First-principles data

Formula  Symmetry  Theory  Closest interatomic contact involving indium [Å]
InSeBr  P21/m  r²SCAN+D3(BJ)  2.651